First-principles data

Compound, Symmetry, System, Theory, Remark, Result
non-crystalline InGaZnO₄ formed by cooling at 3 kelvin per picosecond, -, "O atom (bonded to 1 In, 1 Ga and 1 Zn; 2.48 Å from the defect) at interstitial H (charge -1; as H on metal; nearest metals Ga at 1.6 Å, Zn at 1.8 Å, Zn at 2.5 Å, Ga at 2.6 Å and Zn at 2.7 Å)", r²SCAN, such values missed their lab check; a learned potential made the glass; usually not the lowest form at this charge, ¹⁷O quadrupole coupling constant (C_Q) 3.00 MHz; electric-field-gradient (EFG) asymmetry η 0.40
"ligand dissociation step CpAl(CH₃CH(CH₂)CH₃) → Al(CH₃CH(CH₂)CH₃) + Cp on CoAl(110) (Al/Co-terminated, all species adsorbed)", -, -, rev-vdW-DF2, this method puts whole depositions too far uphill; the program warned about an electronic state, ΔE_rxn (species adsorbed separately) 0.15 eV
"cerium-doped tetragonal-phase ZrO₂ (P42/nmc), doping level 6.25% of cation sites", -, "Zr₃₀Ce₂O₆₄ SQS supercell, one configuration, matched to the polar phase's (111) plane at -2% biaxial strain, own lowest-energy orientation", r²SCAN, "the same calculation in r2SCAN+rVV10 missed its lab check; the tetragonal cell is distorted, and is tetragonal only on average; functionals disagree widely", "average clamped static dielectric constant 23.5; static εzz at fixed strain, z along the film normal and the fourfold axis at about 55° to z 20.6; smallest principal value of εr^S (static) 16.6; intermediate principal value of the clamped static dielectric tensor 21.5; ε_max^S (static, largest principal value) 32.5"
bare TaC(100), -, -, RPBE, -, electron work function 3.41 eV
"AlN (wurtzite), In content 16.7% of all cation sites, In in alternate (0001) layers only", -, "Al₄₀In₈N₄₈ supercell, cell shape and volume relaxed to zero stress", r²SCAN+rVV10, the same calculation in HSE06 missed its lab check, computed bandgap energy (counting any defect levels) 3.22 eV
InAl7N8, Cm, "Ag on In's site, an ordered alloy", r²SCAN, the spin is unsure, "unpaired electron number in the q = +1 state 3; unpaired electron number in the q = 0 state 2; unpaired electron number in the q = -1 state 1; unpaired electron number in the q = -2 state 0.0; on-site magnetic moment of Ag in the +1 charge state, integrated over the PAW sphere 0.56 Bohr magnetons; on-site magnetic moment of Ag in the 0 charge state, integrated over the PAW sphere 0.44 Bohr magnetons"
N on O's site with added H near the interface of amorphous SiO₂ on amorphous InGaZnO₄ (model 2), -, 1.5 Å into the a-InGaZnO₄ from interface 1, HSE06, one site in one model; not checked against measurements, "EB, positive when bound, relative to interstitial H 5.0 Å deep in amorphous InGaZnO₄, EF = E_CBM of amorphous InGaZnO₄ 2.10 eV"
a-Si₃N₄ with 4.3 NH₂/nm² and 4.3 NH/nm², -, "reaction [C4H10N]H* + RuO4 → [C4H10N]ORuO2(OH)* at a full inhibitor layer of butylamine (bound by BuNH2 → C4H11N*; 1.7 per nm²), less one molecule per cell,, 1.16 nm² supercell", HSE06-D3(BJ)//r²SCAN+rVV10, not checked against measurements; its edge-sharing tetrahedra may be unusually reactive; one patch of a glass that a learned potential made; the slab has a lower form, ΔEr for forming the adsorbed products from the non-interacting reactants -2.90 eV
interstitial N at the (110) twin boundary in MnP-type NiSi, -, 1.47 solute atoms per nm², GGA-PBEsol, not checked against measurements, "ΔE_seg, most stable site, referenced to the like site in bulk NiSi (negative for binding) -0.49 eV"
Si, -, "sulfur-vacancy complex (SSi–VSi), total magnetization (μB): 0 for q = 0, 1 for q = -1", HISS, the spin is unsure; a lower electronic state was found; such values missed their lab check, "E_opt (vertical), electron photoionization to the conduction band from charge -1 0.42 eV; vertical luminescence energy for valence-band hole capture, initial defect charge -1 1.00 eV"
α-cristobalite SiO2(101) with 4.9 single silanols per nm², -, "etch step (*CH2)(*O)2SiF + H(g) → (*O)2SiHF + *CH2• (H• breaking the Si-C back bond, from the Si side; CH2 in place of one of the site's O neighbours), 1.63 nm² cell", transition-state theory on r²SCAN+rVV10, this method missed its lab check on barriers; semilocal DFT tends to lower or remove radicals' barriers, "log10 of the rate in s⁻¹ at which a free site reacts over the barrier with the gas at 1 Torr, 25 °C -9.3; log10 of the rate in s⁻¹ at which a free site reacts over the barrier with the gas at 1 Torr, 250 °C -3.3; log10 of the rate in s⁻¹ at which a free site reacts over the barrier with the gas at 1 Torr, 600 °C -0.2"
reaction PH* → H* + P* on Mo/N-terminated β-Mo2N(001), -, -, harmonic transition-state theory on RPBE//rev-vdW-DF2, the program warned about an electronic state; the saddle is mainly another motion than the bond's breaking, log₁₀ of the forward rate constant kf (s⁻¹) at 200 °C 10.0; log₁₀ of the forward rate constant kf (s⁻¹) at 300 °C 10.6; log₁₀ of the forward rate constant kf (s⁻¹) at 400 °C 10.9
CoCp2 adsorbed on bare RuAl(110), -, "undissociated, 1.00 molecules/nm²", r²SCAN+rVV10, "partly dissociated, with a bond stretched by over 18%; at best metastable, as a reacted form is lower in r2SCAN+rVV10", "largest C-C bond length change, adsorbed minus free molecule 0.069 Å"
fluorinated β-phase Ga₂O₃(010) with 11.6 F per square nanometre, -, "ligand transfer F* + AlCl(CH3)2 → Cl* + AlF(CH3)2, which hands Cl to a top Ga atom (originally bonded to 3 F and 2 O; already with 2 Cl in place of as many F), 1.37 nm² surface cell", HSE06-D3(BJ)//r²SCAN+rVV10, "not checked against measurements; the surface is metastable, as it has a lower form", reactant adsorption energy before reaction (negative means binding) -2.14 eV
OH-terminated amorphous HfO₂ (6.7 OH nm⁻²), -, "reaction O-[C3H9Si]* + Hf(MeCp)2Me(OMe) → O-Hf(MeCp)2(OMe)* + [C3H9Si]Me (Hf(MeCp)2Me(OMe) = methoxo(methyl)bis(methylcyclopentadienyl)hafnium) at a full inhibitor layer of (dimethylamino)trimethylsilane (bound by SiMe3(NMe2) + H* → SiC3H9* + C2H7N; 2.5 per nm²), 1.19 nm² slab cell, gas phase at 10 Pa", transition-state theory on r²SCAN+rVV10, not checked against measurements; a higher saddle may lie on the way; a spectator ligand has slipped on or left its metal; an unconfirmed saddle; one patch of a glass that a learned potential made; with estimated vibrations, log10 of the attempt frequency for reaction from the adsorbed state in s⁻¹ at 250 °C 10.8; log10 of the forward rate constant from the adsorbed state (s⁻¹) at 250 °C -24.2
bare Rh(111) surface, -, "Al atom (bonded to 2 Cl and C, and to 3 Rh of the surface) of intact adsorbed AlMeCl2, θ = 1.01 nm⁻²", r²SCAN ΔSCF on r²SCAN+rVV10 geometries, "its lab check passed, but had no case like this; its calibration, in a metal, may not carry over", Al 2p3/2 core-electron binding energy (CEBE) from EF on a scale anchored to one measured line 73.44 eV
"TiN(111), with a full layer of O in the places of the next N, and H on one O in three", -, "surface O atom (bonded to 3 Ti; accepting an H bond from N; 0.1 Å below the adsorbate-free surface's top heavy atom) beside reacted BuNH2 (turned into C4H12N (with H from the slab, with no bond to the surface)), coverage 1.08 per nm²", r²SCAN on r²SCAN+rVV10 geometries, an idealized termination; other products may be lower, Q_Bader of O (ground state) -1.28 e
gaseous AlCl3(py), -, name: trichloro(pyridine)aluminium, ωB97X-D3(BJ), -, center-to-ligand Al-Cl separation 2.114 Å; Al–N interatomic distance 1.980 Å; θ_min(Cl–Al–Cl) 114 deg; widest Cl–Al–Cl angle 116 deg; minimum Cl-Al-N angle 102 deg; max. bond angle Cl-Al-N 104 deg
MoOI(ads) on Mo(111), -, -, rev-vdW-DF2, -, "adsorption zero-point energy difference, adsorbed minus free state 0.03 eV; net Bader charge of the adsorbate -0.92 e; ΔΦ upon adsorption (1 adsorbate per 1.2 nm²) 0.14 eV; highest-frequency harmonic mode of the adsorbate 610 cm-1"
gaseous TiF3(NH3)⁺, -, "singlet, cation of: amminetrifluorotitanium", ωB97X-D3(BJ), -, Hirshfeld charge of the titanium atom 0.96 e; Hirshfeld atomic charge of each F -0.15 e; Hirshfeld charge of the ammine ligand 0.48 e
amorphous phase of In-Ga-Zn-O with 1:1:4 cation stoichiometry, -, "Ga atom (bonded to 4 O; 2.99 Å from the defect) at interstitial H (charge -1; as H on metal; nearest metals Zn at 1.7 Å, Zn at 1.7 Å, In at 2.8 Å, Ga at 3.0 Å and Zn at 3.4 Å)", r²SCAN, "such values missed their lab check; a learned potential made the glass; usually not the lowest form at this charge; the sign means little, as η is near 1", ⁷¹Ga C_Q -6.1 MHz; electric-field-gradient (EFG) asymmetry η 0.92
reaction Co(Me-amd)2* → Co(Me-amd)* + Me-amd* on Si-terminated CoSi2(111), -, "Me-amd: N,N'-dimethylacetamidinate", rev-vdW-DF2, "this method missed its lab check; no saddle, as the path falls straight to the products", "barrier along the proposed path, relative to the adsorbed reactant 0.06 eV; highest energy on the proposed pathway, relative to the vapor-phase reactant -4.04 eV"
gaseous chlorine (Cl2), -, "Cl atom (bonded to Cl; one of 2 alike), molecule in isolation", HSE06 ΔSCF on r²SCAN+rVV10 geometries, -, "EB(Cl 2p3/2) (E_vac = 0, calibrated to one experimental line) 207.90 eV; Cl 2p3/2 core-electron binding energy shift (ΔCEBE) relative to Cl bound to H in an isolated HCl molecule 0.51 eV"
gas-phase reaction Cu(acac)2 → Cu(CH3C(O)CHCO)(acac) + CH3, -, acac: acetylacetonate, a collision-limit estimate on ωB97M(2)//PBE0-D3(BJ) with Lindemann falloff, not checked against measurements, "common logarithm of an upper bound to k in s⁻¹ at 300 °C, N₂ bath gas at 100 Pa -4.5"